Computed values

## Li2TeI6 [R-3]
r2SCAN+rVV10 results
formation energy: -0.7 eV/atom

## Ag12Au3Sn [P4/mmm]
r²SCAN results
formation energy: 0.0 eV/atom

## Ca4N2Se [Cmcm]
r²SCAN results
formation energy: -1.3 eV/atom

## C6H8Li2O10S2 [P-1]
r2SCAN+rVV10 results
formation energy: -1.0 eV/atom

## KYGeSe3 [P21/m]
r2SCAN+rVV10 results
formation energy: -1.4 eV/atom

## Ca8Ir2Sn [C2]
r²SCAN results
formation energy: -0.4 eV/atom

## La2Fe [Pnma]
r²SCAN results
formation energy: 0.2 eV/atom

## K4Ti3S14 [C2/c]
r²SCAN results
formation energy: -1.2 eV/atom